Calculations on Mg substituting for Si at the 30° Si-core basal Shockley partial in silicon carbide (P63mc, hexagonal) (4H polytype, Burgers vector 1/3⟨1-100⟩, line along ⟨11-20⟩, glide plane (0001), core structure: glide set, with its core atoms paired along the line, one defect per 12.3 Å of line) with r2SCAN yield a shortest bond length of Mg at the dislocation core in the 0 charge state of 1.99 Å, a q_Löwdin(Mg) at the dislocation core, defect charge q = 0 of 1.56 e, a distance of the lowest-energy site from the dislocation core centre, charge state 0 of 0.4 Å and an excess Voronoi volume of its most stable site in the clean dislocation core, for charge state 0 of 11.6 %.

With r2SCAN, we obtain for substitutional Mg on the Si site at a perfect 60° dislocation in silicon (Fd-3m, cubic) (Burgers vector 1/2⟨110⟩, line along ⟨110⟩, glide plane (111), core structure: glide set, with a 5/7 ring and its core atoms paired along the line, one defect per 15.4 Å of line) a shortest bond length of Mg at the dislocation core in the 0 charge state of 2.54 Å, a q_Löwdin(Mg) at the dislocation core, defect charge q = 0 of 1.44 e, a distance of the lowest-energy site from the dislocation core centre, charge state 0 of 1.9 Å and an excess Voronoi volume of its most stable site in the clean dislocation core, for charge state 0 of -0.3 %.